DFT results

With DFT-r2SCAN, we obtain for the magnesium zinc titanium oxide Mg$_{18}$Zn$_{8}$TiO$_{27}$ [R-3m] a theoretical band gap of 0.0 eV. With DFT-HSE06, we obtain for the cadmium beryllium telluride Cd$_{3}$BeTe$_{4}$ [I-42m] a theoretical band gap of 2.1 eV. With HSE06+D3, we obtain for the silver zinc indium telluride AgZn$_{2}$InTe$_{4}$ [I-42m] a theoretical band gap of 1.7 eV. Calculations on the yttrium bismuth aluminum oxide Y$_{17}$Bi$_{6}$AlO$_{36}$ [P1] with r²SCANh yield a theoretical band gap of 3.6 eV. Calculations on ZrV$_{2}$Ga$_{4}$ intermetallic [I4/mmm] with r²SCAN+rVV10 yield a theoretical band gap of 0.0 eV. With DD-r²SCANH with spin-orbit coupling, we obtain for AgHg$_{2}$BS$_{4}$ [Pmn2$_{1}$] a theoretical band gap of 1.7 eV. With DFT-HSE06, we obtain for Cu$_{2}$B$_{2}$SeS$_{3}$ [C2] a theoretical band gap of 2.6 eV. With DFT-PBEsol, we obtain for MgHf$_{3}$Fe$_{8}$ intermetallic [R3m] a theoretical band gap of 0.0 eV. Calculations on Ag$_{2}$HgSiSe$_{4}$ [I-42m] with DFT-HSE06 yield a theoretical band gap of 0.9 eV. Calculations on TiTe$_{7}$Se$_{8}$O$_{32}$ [P1] with r²SCANh yield a theoretical band gap of 4.0 eV. Calculations on irarsite (IrAsS) [P2$_{1}$3] with DFT-HSE06 yield a theoretical band gap of 2.5 eV. With DFT-r2SCAN, we obtain for the hafnium oxide Hf$_{3}$O [R-3c] a theoretical band gap of 0.0 eV. Calculations on Ag$_{2}$MgGeO$_{4}$ [I-4] with an optimally tuned hybrid with spin-orbit coupling yield a theoretical band gap of 3.5 eV. With DFT-HSE06, we obtain for Hg$_{3}$TeS$_{2}$ [Imm2] a theoretical band gap of 0.0 eV. With DFT-HSE06, we obtain for Rb2HgSnTe4 [I-42m] a theoretical band gap of 1.2 eV. Calculations on Ag$_{2}$HgSiSe$_{3}$S [Cm] with DFT-HSE06 yield a theoretical band gap of 1.2 eV.